First-principles data

Q: What does r²SCAN give for the (010) surface of Ca2Ag3Au [Cm] (ending in Ca2Ag3Au over Ca2Ag3Au)?
A: The surface energy σ is 0.9 J/m².

Q: What does r2SCAN+rVV10 give for the BiSn3Se6 (100) surface [#11] (Sn termination above Se and SnSe)?
A: The surface energy σ is 0.3 J/m².

Task: estimate the r²SCAN result for the Lu2Cr2C3 (001) surface [#12] (Lu termination above C).
Answer: surface energy σ 1.8 J/m²

Q: What does r²SCAN give for the Pd4Sb (121) surface [#87] (Pd4Sb termination above Pd4Sb)?
A: The surface energy σ is 1.1 J/m².

Task: estimate the r2SCAN+rVV10 result for the Ba2GdCl7 (001) surface [#14] (Cl termination above Ba, Cl and Cl).
Answer: surface energy σ 0.4 J/m²

Q: What does r²SCAN give for the full-Heusler Cu2MnSn (110) surface (Cu2MnSn termination above Cu2MnSn)?
A: The surface energy σ is 1.0 J/m².

Task: estimate the r²SCAN result for the antimony dioxide (010) surface [#52] (half a plane of Sb termination above O).
Answer: surface energy σ 0.5 J/m²

Task: estimate the r2SCAN+rVV10 result for the AgCd2GaTe4 (101) surface [#121] (half a plane of Ag termination above Te).
Answer: surface energy σ 0.5 J/m²

Q: What does r²SCAN give for the Ca2HfO4 (110) surface [#55] (Ca termination above O)?
A: The surface energy σ is 1.4 J/m².

Q: What does r²SCAN give for the Ag3NSeO3 (11-20) surface [#161] (Ag termination above O)?
A: The surface energy σ is 0.5 J/m².

Q: What does r2SCAN+rVV10 give for the La6As3PS2 (11-2) surface [#12] (La6As3PS2 termination above La6As3PS2)?
A: The surface energy σ is 0.8 J/m².

Task: estimate the r²SCAN result for the β-YPS (110) surface (2 O termination above Y).
Answer: surface energy σ 1.1 J/m²

Task: estimate the r²SCAN result for the (001) surface of VP2 [C2/m] (ending in P over V).
Answer: surface energy σ 1.8 J/m²

Q: What does r²SCAN give for the L10 MgIn (100) surface (half a plane of Mg termination above In)?
A: The surface energy σ is 0.7 J/m².

Task: estimate the r2SCAN+rVV10 result for the (0001) surface of Bi2Sn3Te6 [R-3m] (ending in Te over Bi).
Answer: surface energy σ 0.1 J/m²

Q: What does r²SCAN give for the Ta5NbC6 (131) surface [#12] (Ta5NbC6 termination above Ta5NbC6)?
A: The surface energy σ is 1.7 J/m².